{"compound": "Rb2AgF3", "space_group": "Immm, #71", "method": "vdW-DF3-opt1", "volume [Å³/atom]": 18.9}
{"compound": "Ge2CN4", "space_group": "Aea2, #41", "method": "PBEsol", "volume [Å³/atom]": 14.8}